Simulation summary

amorphous In-Ga-Zn-O (In:Ga:Zn = 2:1:1), O atom (neighbours Ga at 1.92 Å (which has 5 O), In at 2.22 Å (6 O), In at 2.32 Å (6 O), In at 2.39 Å (5 O); 2.55 Å from the defect) at interstitial H (charge 0; as H on metal; nearest metals Ga at 1.9 Å, Zn at 2.6 Å, Ga at 2.7 Å, Ga at 2.8 Å and In at 2.9 Å) by r2SCAN meta-GGA (remark: a learned potential made the glass; this form is never the stable one in HSE06) -> oxygen-17 isotropic hyperfine coupling (HFC) -9.1 MHz, principal ¹⁷O hyperfine coupling constant of smallest magnitude -2.7 MHz, oxygen-17 principal hyperfine parameter A of intermediate magnitude -2.9 MHz, oxygen-17 principal hyperfine parameter A of largest magnitude -21.7 MHz
Ca-substituted m-phase Hf0.5Zr0.5O2 (P21/c) with a Ca cation fraction of 9.38% and a compensating O-vacancy fraction of 4.69%, fully relaxed, single Zr15Hf14Ca3O61 SQS by r2SCAN+rVV10 (remark: not checked against measurements; a more distorted form of the stress-free polar phase is lower) -> energy above the polar orthorhombic phase (Pca2_1) -40.7 meV per formula unit